DFT results

compound & space group & theory & average electron effective mass [m0] \\
\hline
NaVN2 & I-42d & r2SCAN meta-GGA & 1.10 \\